DFT results

1. Sr2AuAs [Amm2]: r2SCAN+rVV10 small-sphere absorption in water over the 400–700 nm range 10 μm²/μm³, small-sphere absorption in water over the 700–1350 nm range 3.5 μm²/μm³
2. Hf2ZrTiN [P4/mmm]: r2SCAN meta-GGA small-sphere absorption in water over the 400–700 nm range 16 μm²/μm³, small-sphere absorption in water over the 700–1350 nm range 5.6 μm²/μm³
3. Y2Ir3AuGa4 [P-4m2]: r2SCAN meta-GGA small-sphere absorption in water over the 400–700 nm range 19 μm²/μm³, small-sphere absorption in water over the 700–1350 nm range 5.4 μm²/μm³
4. Pt4Cu3Ga [I4/mmm]: r2SCAN meta-GGA small-sphere absorption in water over the 400–700 nm range 16 μm²/μm³, small-sphere absorption in water over the 700–1350 nm range 5.3 μm²/μm³
5. PbSn3Se4 [Cmmm]: r2SCAN+rVV10 small-sphere absorption in water over the 400–700 nm range 7.8 μm²/μm³, small-sphere absorption in water over the 700–1350 nm range 1.9 μm²/μm³
6. YHfTiIr2 [I-4m2]: r2SCAN meta-GGA small-sphere absorption in water over the 400–700 nm range 14 μm²/μm³, small-sphere absorption in water over the 700–1350 nm range 6.2 μm²/μm³
7. TaMn4Ir [F-43m]: r2SCAN meta-GGA small-sphere absorption in water over the 400–700 nm range 10 μm²/μm³, small-sphere absorption in water over the 700–1350 nm range 2.7 μm²/μm³
8. Ca5Ni9P7 [P-6]: r2SCAN meta-GGA small-sphere absorption in water over the 400–700 nm range 19 μm²/μm³, small-sphere absorption in water over the 700–1350 nm range 6.5 μm²/μm³
9. NiGeSe [Pca21]: r2SCAN meta-GGA small-sphere absorption in water over the 400–700 nm range 8.8 μm²/μm³, small-sphere absorption in water over the 700–1350 nm range 2.1 μm²/μm³
10. Mg2Ni3In3 [P63/mcm]: r2SCAN meta-GGA small-sphere absorption in water over the 400–700 nm range 14 μm²/μm³, small-sphere absorption in water over the 700–1350 nm range 3.7 μm²/μm³
11. Ca2RuPt3Si4 [P-4m2]: r2SCAN meta-GGA small-sphere absorption in water over the 400–700 nm range 21 μm²/μm³, small-sphere absorption in water over the 700–1350 nm range 5.4 μm²/μm³
12. ZrPd6Au [P4/mmm]: r2SCAN meta-GGA small-sphere absorption in water over the 400–700 nm range 10 μm²/μm³, small-sphere absorption in water over the 700–1350 nm range 5.3 μm²/μm³